| crystal | space group | case | method | remark | result |
|---|---|---|---|---|---|
| Fe2Pt3PdNi2 | Pmm2 | -2.4% uniaxial strain along [001] | DFT-PBEsol | - | distance from palladium to the furthest atom in its first coordination sphere 2.728 Å; avg. transverse strain εT 0.956 % |
| HfTaPd2Si4 | Pm | +2% biaxial strain in the (100) plane | DFT-r2SCAN | - | distance from palladium to the furthest atom in its first coordination sphere 2.946 Å; out-of-plane strain normal to (100) -1.603 % |
| palladium disulfide (PdS2) | Pbca | -1% biaxial strain in the (001) plane | PBE+D3(BJ) | - | distance from palladium to the furthest atom in its first coordination sphere 2.333 Å; out-of-plane strain normal to (001) 1.994 % |
| Pd2InAl3 | Fmm2 | +2% biaxial strain in the (100) plane | DFT-PBEsol | - | distance from palladium to the furthest atom in its first coordination sphere 2.795 Å; out-of-plane strain normal to (100) -1.593 % |
| Pd2GeSi | Pmc2_1 | +2% uniaxial strain along [001] | DFT-PBEsol | - | distance from palladium to the furthest atom in its first coordination sphere 2.972 Å; avg. transverse strain εT -0.810 % |
| Ru3PtPdNi | Pmm2 | -1% biaxial strain in the (001) plane | DFT-PBE | - | distance from palladium to the furthest atom in its first coordination sphere 2.824 Å; out-of-plane strain normal to (001) 1.019 % |
| PtPd2NiSi4 | Pm | -2% biaxial strain in the (001) plane | DFT (LDA) | - | distance from palladium to the furthest atom in its first coordination sphere 2.843 Å; out-of-plane strain normal to (001) 2.387 % |
| Co3PdTe4 | P2/m | -1.2% biaxial strain in the (100) plane | DFT-PBE | doubtful | distance from palladium to the furthest atom in its first coordination sphere 2.783 Å; out-of-plane strain normal to (100) 1.152 % |
| PdPt3Si4 | Amm2 | -1% uniaxial strain along [010] | DFT-PBEsol | - | distance from palladium to the furthest atom in its first coordination sphere 2.539 Å; avg. transverse strain εT 0.423 % |
| FePtPdNi | Pmmm | -2.4% biaxial strain in the (100) plane | DFT-PBEsol | - | distance from palladium to the furthest atom in its first coordination sphere 2.632 Å; out-of-plane strain normal to (100) 3.045 % |
| MnCoPdNi | Pmm2 | -2% biaxial strain in the (001) plane | DFT-PBE | - | distance from palladium to the furthest atom in its first coordination sphere 2.791 Å; out-of-plane strain normal to (001) 1.789 % |
| NiPdSi2 | P2_1 | +1.5% biaxial strain in the (100) plane | DFT-r2SCAN | - | distance from palladium to the furthest atom in its first coordination sphere 3.166 Å; out-of-plane strain normal to (100) -1.736 % |
| PdNiGe2 | P2_1/m | +3% biaxial strain in the (010) plane | DFT-PBE | - | distance from palladium to the furthest atom in its first coordination sphere 3.004 Å; out-of-plane strain normal to (010) -4.598 % |
| PtPdGe2 | Pmn2_1 | - | DFT-PBE | - | distance from palladium to the furthest atom in its first coordination sphere 3.023 Å |
| Co5Pd3 | Pm | +0.5% biaxial strain in the (100) plane | DFT-PBEsol | - | distance from palladium to the furthest atom in its first coordination sphere 2.811 Å; out-of-plane strain normal to (100) -0.421 % |
| Pd3Au3Sn2 | Pmm2 | -2.4% biaxial strain in the (001) plane | DFT-r2SCAN | - | distance from palladium to the furthest atom in its first coordination sphere 3.109 Å; out-of-plane strain normal to (001) 4.540 % |
| PdNi2 | Immm | -0.75% uniaxial strain along [001] | DFT-PBE | - | distance from palladium to the furthest atom in its first coordination sphere 2.652 Å |
| PdCuAuSn | Pmm2 | -2.4% biaxial strain in the (100) plane | DFT-r2SCAN | - | distance from palladium to the furthest atom in its first coordination sphere 2.939 Å; out-of-plane strain normal to (100) 3.039 % |
| PdRuFe4 | Cmme | -1.2% biaxial strain in the (001) plane | DFT-PBE | - | distance from palladium to the furthest atom in its first coordination sphere 3.059 Å; out-of-plane strain normal to (001) 0.916 % |
| Pt3PdGeSi3 | Pm | +4.5% biaxial strain in the (100) plane | DFT-PBEsol | - | distance from palladium to the furthest atom in its first coordination sphere 3.142 Å; out-of-plane strain normal to (100) -3.779 % |
| La2PdCoSi4 | Amm2 | at 4 GPa | DFT-PBEsol | - | distance from palladium to the furthest atom in its first coordination sphere 2.474 Å; ΔV/V0 -3.428 % |
| CoPdSbAs | Pmm2 | +1.2% biaxial strain in the (001) plane | DFT-r2SCAN | - | distance from palladium to the furthest atom in its first coordination sphere 2.777 Å; out-of-plane strain normal to (001) -1.406 % |
| CoPdNi2Ge4 | Pm | -1.5% uniaxial strain along [100] | DFT-PBEsol | - | distance from palladium to the furthest atom in its first coordination sphere 2.842 Å; avg. transverse strain εT 0.688 % |
| PdNiGeSi | Pmm2 | at 1.5 GPa | DFT-PBE | - | distance from palladium to the furthest atom in its first coordination sphere 2.849 Å; ΔV/V0 -1.044 % |